Simulation summary

Compound	Symmetry	Case	Theory	Remark	Result
tetragonal Mg2SnGeAs4	I-4	-	GGA-PBEsol	doubtful	static dielectric constant 14.6
orthorhombic SrSc2O4	Ama2	-	r²SCAN	without LO-TO splitting	highest-frequency Γ mode without LO–TO splitting 736 cm^-1
Hg4SiGe3Te4	P3m1	-	HSE	doubtful: it includes the strain energy of another functional's geometry	E_form 0.06 eV atom⁻¹
hexagonal LaPdP	P-6m2	-	r²SCAN-L	-	cell volume per atom 21.2 A^3/atom
hexagonal BaTiAs2	P63/mmc	-	r²SCAN	without LO-TO splitting	highest-frequency Γ mode without LO–TO splitting 256 cm^-1
orthorhombic MgSiPAs	I212121	-	r²SCAN	-	E_form -0.47 eV atom⁻¹
cubic LuSeCl	F-43m	-	TASK	-	electron effective mass 0.54 m₀
orthorhombic ordered Zr1.5Ti1.5Te2	Amm2	uniaxial strain ∥ [100]: -1%	r²SCAN-L	doubtful	average DOS within approximately ±0.2 eV of the Fermi level 0.528 states/eV per atom
cubic RbPN2	Fd-3m	-	GGA-PBEsol	doubtful	hole eff. mass (directional harmonic avg.) 0.700 m₀
monoclinic Cs2KInBr4	P2/m	-	GGA-PBEsol	-	average electronic part of the relative permittivity 3.241; long-wavelength refractive index n∞ averaged over polarisation directions 1.800
tetragonal AuInPd2	P4mm	-	MACE-MPA-0 (machine-learned potential)	-	E_form -0.29 eV atom⁻¹
Be3CdZn3S7	R3m	-	r²SCAN+D3(BJ)-ATM	-	electron effective mass 0.39 m₀
rhombohedral ordered Sn0.4Ge0.2Si0.4	R-3m	(0001) in-plane biaxial strain of +1.6%	HSE	doubtful	theoretical band-gap energy 0.28 eV
cubic Ba4Pt	Pm-3m	-	GGA-PBEsol	-	B0 20 GPa
rhombohedral Nb2AlC	R3m	-	GGA-PBEsol	-	lowest optical phonon frequency at Γ (imaginary shown as negative) 178.3 cm^-1
tetragonal ordered Cd0.8Mg0.2S	I-4m2	-	GGA-PBEsol	-	lowest optical phonon frequency at Γ (imaginary shown as negative) 42.20 cm^-1; average electronic part of the relative permittivity 5.807; long-wavelength refractive index n∞ averaged over polarisation directions 2.410